First-principles data

complex-formation equilibrium In(C2O4)(H2O)4⁺ + C2O4²⁻ = In(C2O4)2(H2O)2⁻ + 2 H2O in aqueous medium, ligand, in any protonation state: oxalate by LC-ωPBE-D3(BJ)/SMD//B3LYP-D4 with no outer waters (remark: the same calculation in ωB97M-V/SMD missed its lab check; the method's mean absolute error on like measurements is 8.8 log units) => log K for binding at 25 °C 17.7
the gas-phase ion-pair formation e⁻ + WS2 → WS⁺ + S⁻ + e⁻ by PBE0-D3(BJ)//ωB97X-D3(BJ) (remark: not checked against measurements; a ground state's spin is unsure) => 0 K thermochemical limit for the reaction 10.61 eV
low-density amorphous structure of InGaZnO4 at 4.75 grams per cubic centimetre, Ga atom (bonded to 4 O; 3.79 Å from the defect) at interstitial H (charge -1; as a hydroxyl; nearest metals Ga at 2.6 Å, In at 2.9 Å, In at 3.0 Å, Ga at 3.8 Å and Zn at 3.8 Å) by r²SCAN (remark: such values missed their lab check; a learned potential made the glass; metals trap two of the electrons, and in HSE06 such forms are almost never as stable as charge +1) => ⁷¹Ga NMR quadrupolar coupling parameter C_Q 20.5 MHz, asymmetry parameter η of the electric field gradient tensor 0.33
EtSH adsorbed on bare TiN(111), ending in Ti, coverage 1.08 per nm², intact by r²SCAN+rVV10 (remark: this method missed its lab check; the slab's magnetism is unchecked; the slab's magnetism is probably much exaggerated; at best metastable, as a reacted form is lower in r2SCAN+rVV10) => energy of adsorption, negative when adsorption is favorable -1.98 eV